amorphous InGaZnO4, O atom (neighbours Ga at 1.96 Å (which has 6 O), In at 2.10 Å (6 O), In at 2.14 Å (5 O); 2.59 Å from the defect) at interstitial H (charge -1; as H on metal; nearest metals In at 1.8 Å, In at 1.8 Å, Ga at 2.7 Å, Ga at 3.1 Å and In at 3.2 Å)
functional: LAK on r²SCAN geometries
remark: such values missed their lab check; a learned potential made the glass; usually not the lowest form at this charge
¹⁷O quadrupole coupling constant (C_Q): 4.69 MHz
electric field gradient asymmetry parameter: 0.24